Within r2SCAN+U, Fe3O2(PO4)2 [No. 14] (temperature: 300 K) is found to have a cubic forces at classical thermal displacements percent of harmonic of 15, a four phonon percent of heat carrying phonons scattering of 18 and a tunnelling percent of conductivity of 18. BaSr2CuF8 [P-1] (at 300 K) was studied in r2SCAN, where its lattice thermal conductivity equals 1.4 W/(m K), its isotopically pure lattice thermal conductivity equals 1.4 W/(m K), its lattice thermal conductivity in 100 nm grains equals 1.2 W/(m K), its lattice thermal diffusivity equals 0.61 mm²/s, its isochoric heat capacity equals 2.28 MJ/(m³ K) and its heat capacity weighted anharmonic linewidth percent of frequency equals 5.8. Within r2SCAN, Cu3TaSe3S [No. 160] is found to have a highest phonon frequency of 411 cm-1, a highest longitudinal phonon frequency at gamma of 411 cm-1, a mean phonon frequency of 165 cm-1, a Debye temperature of the mean phonon frequency of 317 K, a widest phonon gap of 115 cm-1 and a zero point energy of 30.8 meV/atom. Within r2SCAN, Lu2Mo3O12 [C2/c] is found to have a strongest infrared line of 673 cm-1, a strongest infrared line's intensity of 3425 km/mol, a total infrared intensity of 15260 km/mol and a highest polar longitudinal frequency of 959 cm-1. Within r2SCAN, LiTbSe2 (lithium terbium selenide) [No. 166] is found to have an electron Frohlich coupling of 1.61, an electron polaron binding of 53 meV, an electron polaron mass of 0.61 m_e, a hole Frohlich coupling of 2.81, a hole polaron binding of 93 meV and a mean longitudinal polar phonon of 32 meV. cubic perovskite KMnF3 [Pm-3m] was studied in r2SCAN+U and HSE06, where its static permittivity equals 12.0. Experiment gives KMnF3 (Pm-3m) a static permittivity of 9.02 (cubic, 300 K, infrared reflection). Within r2SCAN with spin–orbit coupling, holes in La6MgGe2S14 [P3] is found to have a Seebeck coefficient at 900 K (doping 1e+18 per cm³) of 676 μV/K, a Seebeck coefficient at 900 K (doping 1e+19 per cm³) of 478 μV/K, a Seebeck coefficient at 900 K (doping 1e+20 per cm³) of 286 μV/K and a Seebeck coefficient at 900 K (doping 1e+21 per cm³) of 122 μV/K. Within r2SCAN, Y2Mo3O12 [Pba2] is found to have a strongest infrared line of 859 cm-1, a strongest infrared line's intensity of 2657 km/mol, a total infrared intensity of 14354 km/mol and a highest polar longitudinal frequency of 1005 cm-1. Within r2SCAN, Al4TiO8 (aluminum titanium oxide) [No. 12] (remark: without LO-TO splitting) is found to have a top optical phonon of 895 cm⁻¹. Within r2SCAN, Ag2CdGeO4 [No. 82] is found to have a volume of 13.9 Å³ per atom. Within r2SCAN with spin–orbit coupling, hole carriers in Ba2Cu2HfSe5 (barium copper hafnium selenide) [No. 12] (remark: The undoped crystal's own electrons and holes change the coefficient by 10 μV/K or more up to 10¹⁸ per cm³ at 300 K, up to 10¹⁹ at 600 K and up to 10²⁰ at 900 K, and the second set's often at heavier doping and lower temperature too. Those values, of which some even have their sign reversed, hang on the gap, and on giving electrons and holes the same relaxation time. r2SCAN usually makes a gap too narrow. HSE06 gives these bands a gap of 0.67 eV) is found to have a Seebeck coefficient at 300 K (doping 1e+18 per cm³) of 329 μV/K, a Seebeck coefficient at 300 K (doping 1e+19 per cm³) of 237 μV/K, a Seebeck coefficient at 300 K (doping 1e+20 per cm³) of 103 μV/K and a Seebeck coefficient at 300 K (doping 1e+21 per cm³) of 53 μV/K. LaTeCl [No. 129] was studied in r2SCAN+rVV10, where its vibrational free energy (50 K) equals 23 meV/atom, its vibrational free energy (100 K) equals 17 meV/atom, its vibrational free energy (200 K) equals -7 meV/atom, its vibrational free energy (298 K) equals -43 meV/atom, its vibrational free energy (600 K) equals -197 meV/atom and its vibrational free energy (1000 K) equals -461 meV/atom. Li6WN4 (lithium tungsten nitride) [No. 137] was studied in r2SCAN (remark: without LO-TO splitting), where its top optical phonon equals 918 cm⁻¹. calcium ferrite-type MgAl2O4 [No. 62] was studied in r2SCAN, where its calculated band gap equals 6.24 eV. Hole carriers in SrGa2B2O7 [No. 63] was studied in HSE06 with spin–orbit coupling, where its Seebeck coefficient at 300 K (doping 1e+18 per cm³) equals 747 μV/K, its Seebeck coefficient at 300 K (doping 1e+19 per cm³) equals 549 μV/K, its Seebeck coefficient at 300 K (doping 1e+20 per cm³) equals 352 μV/K and its Seebeck coefficient at 300 K (doping 1e+21 per cm³) equals 170 μV/K. La3NS3 [No. 62] was studied in r2SCAN, where its mean phonon frequency (La) equals 117 cm-1, its mean phonon frequency (N) equals 399 cm-1 and its mean phonon frequency (S) equals 203 cm-1.